Computed values

With optB88-vdW on rev-vdW-DF2 geometries, we obtain for an ordered monolayer of the carboxylic acid C12H24O3 (R-COOH → RCOO* + ½ H2, R = 11-hydroxyundecyl) on clean W(110) (3.54 molecules/nm², 1 per cell) (remark: not checked against measurements; a carboxylate has bent over, and binds through its carbon too) an energy of reaction per attached molecule starting from the unfunctionalised substrate and the gas (negative if downhill) of -3.58 eV.
Calculations on an O atom (bonded to 1 In, 1 Ga and 1 Zn; to 1 In, 2 Ga and 1 Zn without the defect; 2.80 Å from the defect) at interstitial H (charge -1; as H on metal; nearest metals Ga at 1.9 Å, In at 2.0 Å, Zn at 2.5 Å, In at 3.0 Å and In at 3.1 Å) in amorphous indium gallium zinc oxide with an atomic ratio of In:Ga:Zn = 2:1:1 with DFT-r2SCAN (remark: not checked against measurements; a learned potential made the glass; usually not the lowest form at this charge; without the cell's charged background, about 0.2 eV higher per unit of positive charge; with the core hole its sign may differ) yield an initial-state chemical shift of the O 1s binding energy from its mean in the defect-free film of -0.01 eV and an O 1s binding energy shift without final-state effects, relative to the same atom in the absence of the defect of -0.41 eV.
Calculations on the reaction Al(CH3CH(CH2)CH3)2* + Co(tmeda)Cl2* → Al(CH3CH(CH2)CH3)2Cl* + Co(tmeda)Cl* on Al/Co-terminated CoAl(110) (tmeda: tetramethylethylenediamine) with optB88-vdW//rev-vdW-DF2 (remark: the same calculation in rev-vdW-DF2 missed its lab check; close to its periodic image, so may depend on the cell's size; no saddle, as the path falls straight to the products; the top lies below the separated reactants or products) yield a barrier along the proposed path, relative to the separately adsorbed reactants of -0.57 eV.
With ωB97M(2)//PBE0-D3(BJ), we obtain for the gas-phase reaction SbCl2I → SbCl2 + I a bond dissociation enthalpy at 298 K of 210.2 kJ mol⁻¹.
With DFT-HSE06, we obtain for H_{i}–Al_{Hf} in monoclinic HfO2 (charge -1, spin 1/2, about C1 symmetry, nucleus: Hf with 7 O at 2.05 to 2.36 Å and 1 H at 2.56 Å, with the most spin) (remark: hardly checked against measurements for such a metal; this charge is never the stable one; the orbital term is left out, and may be large; the isotropic part lacks core polarization) a ¹⁷⁷Hf HFC principal value Aii (lowest in magnitude) of -3.95 MHz, a ¹⁷⁷Hf principal hyperfine coupling constant (middle by magnitude) of -19.6 MHz and a principal component of A(¹⁷⁷Hf) with the largest absolute value of -28.9 MHz.
Calculations on the gas-phase ion-pair formation e⁻ + GaMe(AsH3) → Ga(AsH3)⁺ + CH3⁻ + e⁻ with PBE0-D3(BJ)//ωB97X-D3(BJ) (remark: not checked against measurements) yield a thermodynamic threshold energy at 0 K of 8.01 eV.
Calculations on a surface Zr atom (bonded to 6 O; 2.1 Å below the surface's top heavy atom; one of 3 alike) of hydroxylated monoclinic ZrO2(-111), with 2.3 terminal OH, 2.3 bridging OH and 2.3 H2O per nm² with PBEsol ΔSCF on r²SCAN+rVV10 geometries (remark: its lab check passed, but had no case like this; less sure for a transition metal in a compound) yield a Zr 3d5/2 binding energy shift relative to the substrate peak of 0.22 eV.
With DFT-r2SCAN, we obtain for the 54 Zn atoms in indium zinc oxide (amorphous, 1 In per 3 Zn) (pristine structure from quench run 2) (remark: such values missed their lab check; a learned potential made the glass) a mean absolute C_Q(⁶⁷Zn) (all sites) of 19.7 MHz, a mean abs(C_Q) of ⁶⁷Zn (38 sites, Zn–O CN = 4) of 19.1 MHz and a mean abs(C_Q) of ⁶⁷Zn (15 sites, Zn–O CN = 5) of 19.3 MHz.
Calculations on oxygen vacancy (V_O) in low-density amorphous InGaZnO4 (ρ = 4.75 g/cm³) (averaged over all O with 1 Ga and 2 Zn nearest neighbours) with DFT-r2SCAN (remark: a learned potential made the glass; not checked against measurements) yield a relative energy with respect to the average oxygen site, charge +2 of -0.12 eV.
Calculations on one triplet O2 molecule in amorphous SiO2 of low density (at one cell's bottleneck, in a ring of 9 Si and 9 O atoms, centred 2.63 Å from the nearest atom of the undisturbed glass, closest contact O to O 2.74 Å) with transition-state theory on r²SCAN+rVV10 (remark: not checked against measurements; the glass is a bond-switching model; the search can miss sites where the gas takes an electron or reacts; uncertain by an order of magnitude or more; a real film may be far more permeable) yield a log₁₀ gas permeability in mol·m/(m²·s·Pa), that cell, dilute limit, 25 °C of -12.5, a log₁₀ gas permeability in mol·m/(m²·s·Pa), that cell, dilute limit, 200 °C of -12.9, a log₁₀ gas permeability in mol·m/(m²·s·Pa), that cell, dilute limit, 400 °C of -13.1 and a log₁₀ gas permeability in mol·m/(m²·s·Pa), that cell, dilute limit, 900 °C of -13.1.
Calculations on an O atom (bonded to 1 In, 1 Ga and 2 Zn; 3.79 Å from the defect) at interstitial H (charge -1; as a hydroxyl; nearest metals Zn at 2.4 Å, Ga at 2.5 Å, Ga at 2.6 Å, In at 2.8 Å and Ga at 2.8 Å) in amorphous In-Ga-Zn oxide (In:Ga:Zn = 2:1:2) with HSE06 on r²SCAN geometries (remark: such values missed their lab check; a learned potential made the glass; the structure isn't a minimum in HSE06; it may ionize in a larger cell; metals trap two of the electrons, and in HSE06 such forms are almost never as stable as charge +1; includes a lasting rearrangement of the glass; the sign means little, as η is near 1) yield a nuclear quadrupole coupling constant C_Q of ¹⁷O of 2.29 MHz.
With DFT-r2SCAN, we obtain for a Ga atom (bonded to 4 O; 2.46 Å from the defect) at an O vacancy (charge +2; the missing O was bonded to 1 In, 1 Ga and 1 Zn; nearest metals Zn at 2.0 Å, Ga at 2.5 Å, In at 2.5 Å, Zn at 3.2 Å and Ga at 3.6 Å) in amorphous indium gallium zinc oxide with an atomic ratio of In:Ga:Zn = 4:2:3 (remark: not checked against measurements; a learned potential made the glass; without the cell's charged background, about 0.2 eV higher per unit of positive charge; with the core hole its sign may differ) an initial-state chemical shift of the Ga 1s binding energy from its mean in the defect-free film of 0.74 eV and a Ga 1s binding energy shift without final-state effects, relative to the same atom in the absence of the defect of 0.60 eV.